{"formula": "(001)-(2×1) surface of Si, clean away from the reaction site", "case": "reaction C2H5* → H* + C2H4(g) (β-hydride elimination; the group's β H atom goes to a surface Si atom that is two bonds from its site) at the two atoms of one dimer (Si-C2H5 and Si-H), lateral cell area of 2.36 nm²", "xc": "RPBE//r²SCAN+rVV10", "remark": "not checked against measurements; a state with two lone dangling bonds may have a lower, spin-polarized form", "forward reaction barrier, Ea,fwd [eV]": 1.77, "reverse activation energy from the adsorbed products [eV]": 0.43, "Ea,overall incl. desorption (largest energy increase from any state to a later one) [eV]": 1.77}
{"formula": "otherwise H-covered Si(001)-2×1, with its top two layers of Ge", "case": "reaction Cl* + H* → HCl(g) (recombinative desorption) at the two atoms of one dimer (Ge-Cl and Ge-H), lateral cell area of 2.36 nm²", "xc": "RPBE//r²SCAN+rVV10", "remark": "r2SCAN+rVV10 missed its lab check on barriers", "forward reaction barrier, Ea,fwd [eV]": 1.55, "reverse activation energy from the adsorbed products [eV]": 0.10, "Ea,overall incl. desorption (largest energy increase from any state to a later one) [eV]": 1.55}
{"formula": "amorphous SiO2 with 4.1 OH per nm², carrying the product of Ru(chd)(CO)3 → Ru(chd)(CO)2* + CO", "case": "reaction Ru(chd)(CO)2* + H2 → Ru(chd)(CO)2(H2) (which leaves the surface), slab cell with a surface area of 1.45 nm²", "xc": "r²SCAN+rVV10", "remark": "not checked against measurements; a higher saddle may lie on the way; one patch of a glass that a learned potential made; the precursor's own reaction is doubtful; the slab has a lower form", "activation energy Ea referenced to the adsorbed state [eV]": 0.18, "ΔE‡ relative to the separated reactants [eV]": 0.17, "largest barrier from a minimum on the path itself [eV]": 0.24}
{"formula": "HfO₂ (amorphous)", "case": "reaction Hf-O + H2O → Hf-OH + H-O of one molecule with one Hf-O bond, at the bond site of the lowest-energy saddle point identified", "xc": "rev-vdW-DF2 on r²SCAN+rVV10 geometries", "remark": "barely checked against measurements; a learned potential made the glass; probably about 0.2 eV too low, to judge by coupled cluster on molecules; the search is unsure in glasses with a metal; the molecule may have easier ways to react; the attacked bond doesn't fully break", "activation barrier ΔE‡ referenced to the molecule's most stable precursor state at the bond [eV]": 0.21}
{"formula": "clean GaAs(001)-c(4×4)β", "case": "reaction 2 As (top layer) → As2(g) + a dimer vacancy (desorption of a group V dimer) at the two atoms of one dimer (bare As and bare As), the dimer is the middle one of its block, 1.28 nm² cell", "xc": "HSE06-D3(BJ)//r²SCAN+rVV10", "remark": "not checked against measurements; for the first to leave a perfect terrace; no saddle was found", "forward reaction barrier, Ea,fwd [eV]": 5.25}
{"formula": "TiN (100), bare", "case": "reaction toluidine → C7H8N* + H* (by C-H scission, with the H going to the surface's N; toluidine = p-toluidine), slab cell with a surface area of 1.16 nm²", "xc": "r²SCAN+rVV10", "remark": "this method missed its lab check on barriers", "activation energy Ea referenced to the adsorbed state [eV]": 1.32, "ΔE‡ relative to the separated reactants [eV]": -0.20}
{"formula": "amorphous Al₂O₃ with 7.2 OH/nm²", "case": "reaction C2H5O* + H2O → EtOH + OH* at a full inhibitor layer of ethanol (bound by EtOH + OH* → C2H5O* + H2O; 5.4 per nm²), slab cell with a surface area of 1.11 nm²", "xc": "optB88-vdW//r²SCAN+rVV10", "remark": "r2SCAN+rVV10 missed its lab check on layers' densities and losses; one patch of a glass that a learned potential made; the reference surface relaxed to a lower form; the slab has a lower form", "activation energy Ea referenced to the adsorbed state [eV]": 0.86, "ΔE‡ relative to the separated reactants [eV]": 0.03, "reaction energy from the separated reactants to the adsorbed products [eV]": -0.12, "net reaction energy with reactants and products at infinite separation [eV]": 0.25, "energy required to desorb the gaseous product [eV]": 0.37}
{"formula": "β-Si₃N₄(0001) bearing 6.0 NH₂ groups and 6.0 NH groups per nm²", "case": "reaction N-GaEt2* + NH3 → N-GaEt(NH2)* + C2H6 (co-reactant's ligand exchange; following N-H* + GaEt3 → N-GaEt2* + C2H6; the grafted Ga is bonded to one N and one NH2 of the surface), lateral cell area of 1.50 nm²", "xc": "rev-vdW-DF2//r²SCAN+rVV10", "remark": "r2SCAN+rVV10 missed its lab check on barriers", "Ea (relative to the adsorbed state) [eV]": 1.48, "ΔETS with reactants at infinite separation as reference [eV]": 1.07, "reverse activation barrier with an intermediate as starting state [eV]": 2.32}